DFT results

With r²SCAN+rVV10, we obtain for RbYbInSe3 (space group Cmcm) a bare plasma frequency ωpl of 1.19 eV, an RMS Fermi velocity of 1.60 ×10⁵ m/s, a ρ0 × λ of 106 ×10⁻¹⁶ Ω m², a minimum plasma frequency of 0.37 eV, a maximum Drude plasma frequency of 1.74 eV and a resistivity × MFP along the best axis of 47.2 ×10⁻¹⁶ Ω m². Calculations on Sr4Au5Ge2 (space group P2/m) with r2SCAN meta-GGA yield a bare plasma frequency ωpl of 3.26 eV, an RMS Fermi velocity of 5.13 ×10⁵ m/s, a ρ0 × λ of 25.6 ×10⁻¹⁶ Ω m², a minimum plasma frequency of 2.43 eV, a maximum Drude plasma frequency of 4.01 eV and a resistivity × MFP along the best axis of 18.5 ×10⁻¹⁶ Ω m². Calculations on Sr3Au4Bi2 (space group C2/m) with r²SCAN+rVV10 yield a bare plasma frequency ωpl of 3.09 eV, an RMS Fermi velocity of 5.96 ×10⁵ m/s, a ρ0 × λ of 34.0 ×10⁻¹⁶ Ω m², a minimum plasma frequency of 0.66 eV, a maximum Drude plasma frequency of 4.34 eV and a resistivity × MFP along the best axis of 18.5 ×10⁻¹⁶ Ω m². Calculations on Ir8ZrY3 (space group R3m) with r2SCAN meta-GGA yield a bare plasma frequency ωpl of 3.01 eV, an RMS Fermi velocity of 3.69 ×10⁵ m/s, a ρ0 × λ of 20.7 ×10⁻¹⁶ Ω m², a minimum plasma frequency of 2.95 eV, a maximum Drude plasma frequency of 3.04 eV and a resistivity × MFP along the best axis of 20.3 ×10⁻¹⁶ Ω m². With r2SCAN meta-GGA, we obtain for CrNdAsO (space group P4/nmm) a bare plasma frequency ωpl of 2.49 eV, an RMS Fermi velocity of 3.02 ×10⁵ m/s, a ρ0 × λ of 25.6 ×10⁻¹⁶ Ω m², a minimum plasma frequency of 0.54 eV, a maximum Drude plasma frequency of 3.03 eV and a resistivity × MFP along the best axis of 17.4 ×10⁻¹⁶ Ω m². With r2SCAN meta-GGA, we obtain for Sn2Pt2Y (space group P4/nmm) a bare plasma frequency ωpl of 5.04 eV, an RMS Fermi velocity of 6.65 ×10⁵ m/s, a ρ0 × λ of 13.6 ×10⁻¹⁶ Ω m², a minimum plasma frequency of 4.88 eV, a maximum Drude plasma frequency of 5.12 eV and a resistivity × MFP along the best axis of 12.9 ×10⁻¹⁶ Ω m². With r2SCAN meta-GGA, we obtain for Al2Ti6N (space group P-3m1) a bare plasma frequency ωpl of 1.95 eV, an RMS Fermi velocity of 2.59 ×10⁵ m/s, a ρ0 × λ of 34.9 ×10⁻¹⁶ Ω m², a minimum plasma frequency of 1.58 eV, a maximum Drude plasma frequency of 2.54 eV and a resistivity × MFP along the best axis of 21.9 ×10⁻¹⁶ Ω m². With r2SCAN meta-GGA, we obtain for Ti3FeRu4 (space group P4/mmm) a bare plasma frequency ωpl of 4.36 eV, an RMS Fermi velocity of 5.71 ×10⁵ m/s, a ρ0 × λ of 16.2 ×10⁻¹⁶ Ω m², a minimum plasma frequency of 4.04 eV, a maximum Drude plasma frequency of 4.51 eV and a resistivity × MFP along the best axis of 15.5 ×10⁻¹⁶ Ω m². With r2SCAN meta-GGA, we obtain for IrRhRuNb (space group Pmmm) a bare plasma frequency ωpl of 6.20 eV, an RMS Fermi velocity of 5.60 ×10⁵ m/s, a ρ0 × λ of 7.83 ×10⁻¹⁶ Ω m², a minimum plasma frequency of 5.72 eV, a maximum Drude plasma frequency of 6.69 eV and a resistivity × MFP along the best axis of 6.97 ×10⁻¹⁶ Ω m². Calculations on LaCa2 (space group C2/m) with r2SCAN meta-GGA yield a bare plasma frequency ωpl of 1.14 eV, an RMS Fermi velocity of 1.62 ×10⁵ m/s, a ρ0 × λ of 67.8 ×10⁻¹⁶ Ω m², a minimum plasma frequency of 0.80 eV, a maximum Drude plasma frequency of 1.33 eV and a resistivity × MFP along the best axis of 52.9 ×10⁻¹⁶ Ω m². Calculations on Sn3Zn6Sc2 (space group P-62m) with r2SCAN meta-GGA yield a bare plasma frequency ωpl of 2.62 eV, an RMS Fermi velocity of 4.90 ×10⁵ m/s, a ρ0 × λ of 35.9 ×10⁻¹⁶ Ω m², a minimum plasma frequency of 2.56 eV, a maximum Drude plasma frequency of 2.75 eV and a resistivity × MFP along the best axis of 32.2 ×10⁻¹⁶ Ω m². Calculations on Pd14MnTa (space group P4/mmm) with r2SCAN meta-GGA yield a bare plasma frequency ωpl of 4.06 eV, an RMS Fermi velocity of 3.38 ×10⁵ m/s, a ρ0 × λ of 12.7 ×10⁻¹⁶ Ω m², a minimum plasma frequency of 3.70 eV, a maximum Drude plasma frequency of 4.23 eV and a resistivity × MFP along the best axis of 12.0 ×10⁻¹⁶ Ω m². With r2SCAN meta-GGA, we obtain for AuIr3La2Sb4 (space group P-4m2) a bare plasma frequency ωpl of 3.77 eV, an RMS Fermi velocity of 5.41 ×10⁵ m/s, a ρ0 × λ of 19.9 ×10⁻¹⁶ Ω m², a minimum plasma frequency of 2.12 eV, a maximum Drude plasma frequency of 4.37 eV and a resistivity × MFP along the best axis of 15.0 ×10⁻¹⁶ Ω m². Calculations on Rb3Cr2Cl7 (space group I4/mmm) with r²SCAN+U+rVV10 yield a bare plasma frequency ωpl of 1.65 eV, an RMS Fermi velocity of 4.44 ×10⁵ m/s, a ρ0 × λ of 94.8 ×10⁻¹⁶ Ω m², a minimum plasma frequency of 0.14 eV, a maximum Drude plasma frequency of 2.01 eV and a resistivity × MFP along the best axis of 63.4 ×10⁻¹⁶ Ω m². Calculations on Zn2ScY (space group P4/mmm) with r2SCAN meta-GGA yield a bare plasma frequency ωpl of 4.23 eV, an RMS Fermi velocity of 4.07 ×10⁵ m/s, a ρ0 × λ of 12.1 ×10⁻¹⁶ Ω m², a minimum plasma frequency of 4.10 eV, a maximum Drude plasma frequency of 4.48 eV and a resistivity × MFP along the best axis of 11.1 ×10⁻¹⁶ Ω m². Calculations on AuAg2GeSe4 (space group I-4) with r²SCAN+rVV10 yield a bare plasma frequency ωpl of 2.58 eV, an RMS Fermi velocity of 2.81 ×10⁵ m/s, a ρ0 × λ of 23.5 ×10⁻¹⁶ Ω m², a minimum plasma frequency of 2.46 eV, a maximum Drude plasma frequency of 2.63 eV and a resistivity × MFP along the best axis of 21.1 ×10⁻¹⁶ Ω m². Calculations on MnPt9Sn2 (space group P4/mmm) with r2SCAN meta-GGA yield a bare plasma frequency ωpl of 3.28 eV, an RMS Fermi velocity of 3.26 ×10⁵ m/s, a ρ0 × λ of 16.4 ×10⁻¹⁶ Ω m², a minimum plasma frequency of 2.64 eV, a maximum Drude plasma frequency of 3.56 eV and a resistivity × MFP along the best axis of 14.4 ×10⁻¹⁶ Ω m². With r2SCAN meta-GGA, we obtain for Zn2AgK3F9 (space group P-3m1) a bare plasma frequency ωpl of 0.99 eV, an RMS Fermi velocity of 1.85 ×10⁵ m/s, a ρ0 × λ of 98.0 ×10⁻¹⁶ Ω m², a minimum plasma frequency of 0.55 eV, a maximum Drude plasma frequency of 1.14 eV and a resistivity × MFP along the best axis of 73.6 ×10⁻¹⁶ Ω m². Calculations on NbZr3N (space group Pm-3m) with r2SCAN meta-GGA yield a bare plasma frequency ωpl of 4.72 eV, an RMS Fermi velocity of 5.20 ×10⁵ m/s and a ρ0 × λ of 11.6 ×10⁻¹⁶ Ω m². Calculations on YbCN3H3 (space group P6_3/m) with r2SCAN meta-GGA yield a bare plasma frequency ωpl of 0.83 eV, an RMS Fermi velocity of 1.19 ×10⁵ m/s, a ρ0 × λ of 152 ×10⁻¹⁶ Ω m², a minimum plasma frequency of 0.83 eV, a maximum Drude plasma frequency of 0.85 eV and a resistivity × MFP along the best axis of 119 ×10⁻¹⁶ Ω m². Calculations on RhMo2B2 (space group Immm) with r2SCAN meta-GGA yield a bare plasma frequency ωpl of 4.28 eV, an RMS Fermi velocity of 4.46 ×10⁵ m/s, a ρ0 × λ of 12.6 ×10⁻¹⁶ Ω m², a minimum plasma frequency of 3.55 eV, a maximum Drude plasma frequency of 5.10 eV and a resistivity × MFP along the best axis of 9.21 ×10⁻¹⁶ Ω m². With r2SCAN meta-GGA, we obtain for PtRhFe2 (space group Cmmm) a bare plasma frequency ωpl of 4.26 eV, an RMS Fermi velocity of 4.17 ×10⁵ m/s, a ρ0 × λ of 12.0 ×10⁻¹⁶ Ω m², a minimum plasma frequency of 3.26 eV, a maximum Drude plasma frequency of 5.73 eV and a resistivity × MFP along the best axis of 6.95 ×10⁻¹⁶ Ω m². With r2SCAN meta-GGA, we obtain for Mg2SrGe2 (space group I4/mmm) a bare plasma frequency ωpl of 2.79 eV, an RMS Fermi velocity of 5.58 ×10⁵ m/s, a ρ0 × λ of 36.9 ×10⁻¹⁶ Ω m², a minimum plasma frequency of 2.75 eV, a maximum Drude plasma frequency of 2.88 eV and a resistivity × MFP along the best axis of 32.8 ×10⁻¹⁶ Ω m². With r²SCAN+U, we obtain for Pu2NaF8 (space group P-1) a bare plasma frequency ωpl of 0.23 eV, an RMS Fermi velocity of 0.22 ×10⁵ m/s, a ρ0 × λ of 217 ×10⁻¹⁶ Ω m², a minimum plasma frequency of 0.14 eV, a maximum Drude plasma frequency of 0.27 eV and a resistivity × MFP along the best axis of 163 ×10⁻¹⁶ Ω m². With r²SCAN+rVV10, we obtain for Bi2RhSr (space group Cmcm) a bare plasma frequency ωpl of 3.07 eV, an RMS Fermi velocity of 5.08 ×10⁵ m/s, a ρ0 × λ of 28.8 ×10⁻¹⁶ Ω m², a minimum plasma frequency of 2.16 eV, a maximum Drude plasma frequency of 4.03 eV and a resistivity × MFP along the best axis of 18.7 ×10⁻¹⁶ Ω m². Calculations on RhNb (space group Pmma) with r2SCAN meta-GGA yield a bare plasma frequency ωpl of 6.11 eV, an RMS Fermi velocity of 4.90 ×10⁵ m/s, a ρ0 × λ of 7.18 ×10⁻¹⁶ Ω m², a minimum plasma frequency of 5.41 eV, a maximum Drude plasma frequency of 6.55 eV and a resistivity × MFP along the best axis of 6.42 ×10⁻¹⁶ Ω m². With r2SCAN meta-GGA, we obtain for V3ZrB4 (space group Pmm2) a bare plasma frequency ωpl of 3.06 eV, an RMS Fermi velocity of 3.44 ×10⁵ m/s, a ρ0 × λ of 19.0 ×10⁻¹⁶ Ω m², a minimum plasma frequency of 2.22 eV, a maximum Drude plasma frequency of 3.70 eV and a resistivity × MFP along the best axis of 13.9 ×10⁻¹⁶ Ω m². Calculations on CoTa4Si (space group I422) with r2SCAN meta-GGA yield a bare plasma frequency ωpl of 2.46 eV, an RMS Fermi velocity of 2.20 ×10⁵ m/s, a ρ0 × λ of 19.7 ×10⁻¹⁶ Ω m², a minimum plasma frequency of 2.28 eV, a maximum Drude plasma frequency of 2.78 eV and a resistivity × MFP along the best axis of 15.7 ×10⁻¹⁶ Ω m². Calculations on Ba2Pd3SnSb4 (space group P-4m2) with r²SCAN+rVV10 yield a bare plasma frequency ωpl of 3.12 eV, an RMS Fermi velocity of 5.55 ×10⁵ m/s, a ρ0 × λ of 30.2 ×10⁻¹⁶ Ω m², a minimum plasma frequency of 1.50 eV, a maximum Drude plasma frequency of 3.67 eV and a resistivity × MFP along the best axis of 22.4 ×10⁻¹⁶ Ω m². Calculations on PdBaSb (space group P6_3/mmc) with r²SCAN+rVV10 yield a bare plasma frequency ωpl of 4.14 eV, an RMS Fermi velocity of 5.17 ×10⁵ m/s, a ρ0 × λ of 19.1 ×10⁻¹⁶ Ω m², a minimum plasma frequency of 1.03 eV, a maximum Drude plasma frequency of 5.02 eV and a resistivity × MFP along the best axis of 13.3 ×10⁻¹⁶ Ω m². Calculations on Co3Ni2Ir3 (space group C2/m) with r2SCAN meta-GGA yield a bare plasma frequency ωpl of 5.39 eV, an RMS Fermi velocity of 3.49 ×10⁵ m/s, a ρ0 × λ of 7.00 ×10⁻¹⁶ Ω m², a minimum plasma frequency of 4.16 eV, a maximum Drude plasma frequency of 6.42 eV and a resistivity × MFP along the best axis of 5.12 ×10⁻¹⁶ Ω m². Calculations on AlZnScY (space group F-43m) with r2SCAN meta-GGA yield a bare plasma frequency ωpl of 3.42 eV, an RMS Fermi velocity of 4.01 ×10⁵ m/s and a ρ0 × λ of 17.9 ×10⁻¹⁶ Ω m².